Simulation summary

| crystal | symmetry | functional | crystallographic density Dx [g/cm^3] |
|---|---|---|---|
| Ca₁₂Hf₅GeO₂₄ | P2/m | r²SCAN | 5.61 |